Calculated properties

Calculations on MgCdTeS in I4/mmm with r2SCAN yield a B0 of 24 GPa.

Calculations on a (110) slab of cubic CdZn7Se8 in F-43m with RPBE yield a DFT-RPBE adsorption energy E_ads of H of 1.42 eV.